Simulation summary

When La3CuGa10 in Pmmm is calculated with DFT-r2SCAN, the reflectance at 450 nm is 57 %, the reflectance at 550 nm is 57 %, the reflectance at 633 nm is 58 % and the reflectance at 650 nm is 58 %. We ran DFT-r2SCAN on Mg14AgSn in P4/mmm, tetragonal and found that its reflectance at 450 nm is 86 %, its reflectance at 550 nm is 87 %, its reflectance at 633 nm is 87 % and its reflectance at 650 nm is 87 %. We ran DFT-r2SCAN on W2P3 in C2/m, monoclinic and found that its reflectance at 450 nm is 41 %, its reflectance at 550 nm is 44 %, its reflectance at 633 nm is 45 % and its reflectance at 650 nm is 46 %. We ran DFT-r2SCAN on ScTiRh2 in P4/mmm and found that its reflectance at 450 nm is 43 %, its reflectance at 550 nm is 43 %, its reflectance at 633 nm is 48 % and its reflectance at 650 nm is 49 %. We ran DFT-r2SCAN on Ag2Zn3Ga3 in C2/m, monoclinic and found that its reflectance at 450 nm is 80 %, its reflectance at 550 nm is 76 %, its reflectance at 633 nm is 73 % and its reflectance at 650 nm is 73 %. When SrPtSn4 in Cmcm, orthorhombic is calculated with DFT-r2SCAN, the reflectance at 450 nm is 62 %, the reflectance at 550 nm is 64 %, the reflectance at 633 nm is 66 % and the reflectance at 650 nm is 67 %. We ran DFT-r2SCAN on YAgAu2 in Fm-3m, cubic and found that its reflectance at 450 nm is 54 %, its reflectance at 550 nm is 77 %, its reflectance at 633 nm is 81 % and its reflectance at 650 nm is 82 %. When Sc3Zn3C in Fd-3m is calculated with DFT-r2SCAN, the reflectance at 450 nm is 45 %, the reflectance at 550 nm is 45 %, the reflectance at 633 nm is 56 % and the reflectance at 650 nm is 57 %. When Hf3Cu4Zn2 in C2/m, monoclinic is calculated with DFT-r2SCAN, the reflectance at 450 nm is 52 %, the reflectance at 550 nm is 62 %, the reflectance at 633 nm is 60 % and the reflectance at 650 nm is 59 %. When Sc3Cu4Sn4 in Immm, orthorhombic is calculated with DFT-r2SCAN, the reflectance at 450 nm is 52 %, the reflectance at 550 nm is 53 %, the reflectance at 633 nm is 53 % and the reflectance at 650 nm is 53 %. When Ta2NiB3 in Fmmm, orthorhombic is calculated with DFT-r2SCAN, the reflectance at 450 nm is 45 %, the reflectance at 550 nm is 47 %, the reflectance at 633 nm is 47 % and the reflectance at 650 nm is 47 %. We ran DFT-r2SCAN on Sc6Rh5 in Immm, orthorhombic and found that its reflectance at 450 nm is 35 %, its reflectance at 550 nm is 41 %, its reflectance at 633 nm is 51 % and its reflectance at 650 nm is 54 %. When CaAu3Sn2 in C2/m, monoclinic is calculated with DFT-r2SCAN, the reflectance at 450 nm is 58 %, the reflectance at 550 nm is 62 %, the reflectance at 633 nm is 66 % and the reflectance at 650 nm is 66 %. We ran DFT-r2SCAN on Zr4AgIn in Cmmm, orthorhombic and found that its reflectance at 450 nm is 58 %, its reflectance at 550 nm is 54 %, its reflectance at 633 nm is 55 % and its reflectance at 650 nm is 55 %. We ran DFT-r2SCAN on GaAlBi in P21/m, monoclinic and found that its reflectance at 450 nm is 70 %, its reflectance at 550 nm is 72 %, its reflectance at 633 nm is 76 % and its reflectance at 650 nm is 76 %. When Sc5PtZn4 in P4/mmm, tetragonal is calculated with DFT-r2SCAN, the reflectance at 450 nm is 42 %, the reflectance at 550 nm is 47 %, the reflectance at 633 nm is 49 % and the reflectance at 650 nm is 50 %. We ran DFT-r2SCAN on Cu3Au8Ga2 in P2/m, monoclinic and found that its reflectance at 450 nm is 58 %, its reflectance at 550 nm is 73 %, its reflectance at 633 nm is 83 % and its reflectance at 650 nm is 84 %. We ran DFT-r2SCAN on Sr2Ge3Si in Fmmm, orthorhombic and found that its reflectance at 450 nm is 43 %, its reflectance at 550 nm is 41 %, its reflectance at 633 nm is 45 % and its reflectance at 650 nm is 46 %. When SrPt2Zn2 in I4/mmm, tetragonal is calculated with DFT-r2SCAN, the reflectance at 450 nm is 53 %, the reflectance at 550 nm is 50 %, the reflectance at 633 nm is 49 % and the reflectance at 650 nm is 48 %. When YPd5Si2 in Immm is calculated with DFT-r2SCAN, the reflectance at 450 nm is 52 %, the reflectance at 550 nm is 60 %, the reflectance at 633 nm is 61 % and the reflectance at 650 nm is 61 %. When Pd2InSn in Imma is calculated with DFT-r2SCAN, the reflectance at 450 nm is 57 %, the reflectance at 550 nm is 59 %, the reflectance at 633 nm is 58 % and the reflectance at 650 nm is 58 %. When Ca3AgIn3Si2 in P-62m is calculated with DFT-r2SCAN, the reflectance at 450 nm is 55 %, the reflectance at 550 nm is 63 %, the reflectance at 633 nm is 57 % and the reflectance at 650 nm is 54 %. When Zr2AsPS2 in Imm2 is calculated with DFT-r2SCAN, the reflectance at 450 nm is 43 %, the reflectance at 550 nm is 44 %, the reflectance at 633 nm is 40 % and the reflectance at 650 nm is 39 %. When MgHf3Rh4 in R-3m, rhombohedral is calculated with DFT-r2SCAN, the reflectance at 450 nm is 36 %, the reflectance at 550 nm is 34 %, the reflectance at 633 nm is 40 % and the reflectance at 650 nm is 41 %.